Computed values

Compound, Theory, Remark, Result
tetragonal TiSb₂ (110)/fcc Al (111), r2SCAN+rVV10, -, ideal work of separation 1.78 J m-2; minimum atom–atom distance between film and substrate 2.71 angstrom; contact potential difference (CPD) 0.50 eV
tetragonal SnO (001)/rhombohedral La₄Ti₃O₁₂ (101̄4) heterointerface, r2SCAN+rVV10 with HSE06 band edges, -, Ev(SnO) - Ev(La₄Ti₃O₁₂) 3.51 eV; Ec(SnO) - Ec(La₄Ti₃O₁₂) -0.75 eV
bcc Nb (111)/hexagonal Zn (0001), r2SCAN+rVV10, -, ideal work of separation 3.08 J m-2; minimum atom–atom distance between film and substrate 2.64 angstrom; contact potential difference (CPD) -0.45 eV
tetragonal MnPd (001)/cubic ZnSe (100), r2SCAN+rVV10, this method failed a lab check: work of separation, ideal work of separation 1.63 J m-2
I-42d ZnSnAs2(100) on P-421m BaTe3(001), r2SCAN+rVV10, -, ideal work of separation 0.85 J m-2; minimum atom–atom distance between film and substrate 2.61 angstrom; interface dipole -0.59 eV
Sb(0001) on GaN(10−10) (wurtzite structure), r2SCAN+rVV10, -, interfacial spacing d 2.54 angstrom
monoclinic Nb₂Se (001)/rhombohedral NaTmS₂ (101̄4), r2SCAN+rVV10, -, minimum atom–atom distance between film and substrate 2.67 angstrom; interface dipole 0.04 eV
Fm-3m DyH2(111) on P-4m2 InGaP2(100) [zincblende (110)], r2SCAN+rVV10 with HSE06 band edges, this method failed a lab check: a barrier's change between two metals on one substrate; 4f levels left out, n-type Schottky barrier height 0.69 eV; p-type Schottky barrier height 1.09 eV